formula; space group; case; method; remark; a_iso(²⁷Al) [MHz]; b(²⁷Al) = (A_∥ − A_iso)/2 [MHz]
wurtzite AlN; P63mc; Ca on Al's site next to Mg on Al's site, charge +1, spin 3/2, about Cs symmetry, nucleus: Al with 4 N at 1.86 to 1.91 Å, 3.91 Å from the atom with the most spin, mean of 2 alike; DFT-HSE06; "a state with opposed spins is lower; the ground state is unsure; the isotropic part lacks core polarization"; -9.31; 0.32
alpha-alumina; #167; scandium substitutional on aluminum, charge +1, spin 1/2, about C1 symmetry, nucleus: Al with 6 O at 1.82 to 2.01 Å, 2.01 Å from the atom with the most spin; r2SCAN on HSE06 geometries; the isotropic part lacks core polarization; -8.27; 0.51